DFT (PBEsol) predicts that a ScY2N3(11-20) slab in P-3m1, no. 164 (8.4 Å thick film) has an ionization energy of 2.80 eV.
vdW-DF2 gives Cu_Cd (site 2 of 2) in Zn3Cd2Be2S7 in Cm, no. 8 (1/6 substitution) (remark: doubtful: the moment doesn't fit the electron count, so bands are partly filled on this k-mesh) a cell spin magnetic moment of 0.891 μB and a maximum spin magnetic moment on a single atom of 0.294 μB.
r2SCAN+SOC predicts that Pt substituting for Mo (10-fold site) in MoAl4 in Cm (1 in 6) (remark: doubtful: it includes the strain energy of another functional's geometry) has a substitution energy of -0.87 eV.
hybrid DFT (HSE06) predicts that a ReRb2I6(111) slab in Fm-3m, no. 225 (13.0 Å thick film) (remark: not the ground state) has a ⟨dNN⟩ of 2.993 angstrom, a film thickness measured between the outermost atomic centers of 9.858 angstrom and a closest atom–atom distance of 2.720 angstrom.
vdW-DF-cx predicts that FrK2NbO4 in I-42m has an electron effective mass m* of 0.51 m_0.
DFT (r2SCAN) predicts that Ni6PtCr in Fmmm, no. 69 has a lattice constant a of 5.087 angstrom, a unit-cell edge length b of 7.082 angstrom, a c-axis lattice parameter of 10.31 angstrom, a ρ of 10.71 g cm⁻³, a ⟨dNN⟩ of 2.460 angstrom and an average distance from Cr to its 12 nearest neighbors of 2.576 angstrom.
DFT (PBEsol) predicts that an AuCoBaP(100) slab in P4/nmm, no. 129 (7.6 Å thick film) has a net magnetization of 0.00 Bohr magnetons per atom.
hybrid DFT (HSE06) gives a CuAg3La4(110) slab in P4/mmm, no. 123 (5.2 Å thick film) (remark: doubtful: it includes the strain energy of another functional's geometry) a surface formation energy of 0.79 J/m2.
r2SCAN+D3(BJ) gives a neutral Sc vacancy (site 2 of 2) in Sc2GaAl2N5 in R3m (40-atom cell, from the pure elements) an E_f of 9.45 eV.
hybrid DFT (HSE06) gives the (11-20) surface of BaIr in P63/mmc (7.9 Å film) (remark: doubtful) a DOS near EF (about ±0.2 eV) of 0.464 states/eV per atom.
DFT (r2SCAN) gives a CuNiSb2(10-10) slab in P-3m1, no. 164 (14.0 Å thick film) a surface formation energy of 0.72 J/m2.
DFT (r2SCAN) predicts that Al2Ru3B2 in Cmmm, no. 65 has an E_form of -0.52 eV/atom.
DFT (PBEsol) gives Sb substituting for As in Sc4AsTe3 in Cmmm (1 in 4) a substitution energy of 1.01 eV.
DFT (LDA) gives a Zn2MgSSe2(11-20) slab in P3m1, no. 156 (8.0 Å thick film) (remark: doubtful: it includes the strain energy of another functional's geometry) a surface formation energy of 0.50 J/m2.
DFT (r2SCAN) gives a Pt4La4Sr(100) slab in I4/m, no. 87 (9.5 Å thick film) a vacuum work function of 2.92 eV.
PET-OMat-S (machine-learned potential) gives HfBi2FeO6 in P2_1/c, no. 14 a Voigt–Reuss–Hill shear modulus of 48.31 GPa, an aggregate Young's modulus Y (VRH) of 128.9 GPa, a Poisson's ratio (Voigt–Reuss–Hill average) of 0.334, an isotropic aggregate VP of 4.586 km s⁻¹, an aggregate shear-wave velocity VS of 2.288 km s⁻¹ and a ΘD (elastic) of 321.3 K.
GAM predicts that the (10-10) surface of Ni2AuCuSn4 in P-3m1 (3.5 Å film) has a DOS near EF (about ±0.2 eV) of 0.635 states/eV per atom.
DFT (PBEsol) gives Zr2ZnC in Cmcm an atomic volume of 15.9 Å3/atom.
DFT (PBEsol) gives V2TiN in P4/nmm, no. 129 an E_form of -0.99 eV/atom.
DFT (LDA) gives Y8CN3 in R-3m, no. 166 a DOS near EF (about ±0.4 eV) of 0.823 states/eV per atom.
r2SCAN+SOC gives Cd_In in InCuTe2 in I-42d, no. 122 (1/8 substitution) (remark: doubtful: it includes the strain energy of another functional's geometry) a substitution energy of 0.05 eV.
hybrid DFT (HSE06) predicts that Ni_Fe in FeCoScGe2 in I-4m2, no. 119 (1/5 substitution) has a substitution energy of -1.92 eV.
optPBE-vdW predicts that a neutral Ta vacancy in La2TaN3O in Immm (35-atom cell) (remark: doubtful: the moment doesn't fit the electron count, so bands are partly filled on this k-mesh) has a cell spin magnetic moment of 2.068 μB and a maximum spin magnetic moment on a single atom of 0.392 μB.
r2SCAN+rVV10 predicts that Ir2Cr in P-62m, no. 189 has a DOS near EF (about ±0.4 eV) of 0.897 states/eV per atom.